Formula, Space group, Functional, Result
PdCoY2, P4/mmm, DFT-r2SCAN, mean Bader charge (Y) 1.54 e; mean Bader charge (Co) -1.47 e; mean Bader charge (Pd) -1.61 e
Sn3ZnLa3, C2/m, DFT-r2SCAN, mean Bader charge (La) 1.31 e; mean Bader charge (Zn) -0.30 e; mean Bader charge (Sn) -1.20 e
FeRu5Al4, P4/mmm, DFT-r2SCAN, mean Bader charge (Fe) 0.56 e; mean Bader charge (Ru) -1.76 e; mean Bader charge (Al) 2.06 e
LaCo8Si5, I4/mcm, DFT-r2SCAN, mean Bader charge (La) 1.57 e; mean Bader charge (Co) -0.22 e; mean Bader charge (Si) 0.04 e
K3CaPu2O9, Cm, r2SCAN+U, mean Bader charge (K) 0.86 e; mean Bader charge (Ca) 1.61 e; mean Bader charge (Pu) 2.70 e; mean Bader charge (O) -1.07 e
AgTl5I6, C2/m, r2SCAN+rVV10, mean Bader charge (Tl) 0.58 e; mean Bader charge (Ag) 0.42 e; mean Bader charge (I) -0.55 e
CuPd14Ta, P4/mmm, DFT-r2SCAN, mean Bader charge (Ta) 1.69 e; mean Bader charge (Pd) -0.14 e; mean Bader charge (Cu) 0.32 e
Zr2Cs3P5S18, Cc, r2SCAN+rVV10, mean Bader charge (Cs) 0.86 e; mean Bader charge (Zr) 2.17 e; mean Bader charge (P) 1.64 e; mean Bader charge (S) -0.84 e